{"compound": "cubic In4SbN3", "space_group": "P-43m, no. 215", "method": "HSE06", "theoretical E_g [eV]": 0.00}
{"compound": "cubic Ga3AlN4", "space_group": "P-43m, no. 215", "experiment": "Al0.25Ga0.75N (alloy, amorphous): optical gap = 4.1 eV (film, from transmission cutoff near 300 nm, UV-visible transmission)", "method": "GW (G0W0 from PBEsol)", "theoretical E_g [eV]": 3.37}
{"compound": "orthorhombic CuAgGeO3", "space_group": "Pmm2, no. 25", "method": "GGA-PBE", "theoretical E_g [eV]": 0.00}
{"compound": "TiBi2AlO6", "space_group": "R-3", "method": "LDA", "theoretical E_g [eV]": 0.00}